crystal; system; method; nuclear quadrupole coupling constant (NQCC) of gallium-69 [MHz]; local spin population from Voronoi analysis [electrons]
gallium nitride; interstitial nickel atom (Niᵢ), charge +1, spin 1/2, about Cs symmetry, nucleus: Ga with 4 N at 1.93 to 1.95 Å, 3.84 Å from the atom with the most spin; PBEsol on HSE06 geometries; 8.26; 0.001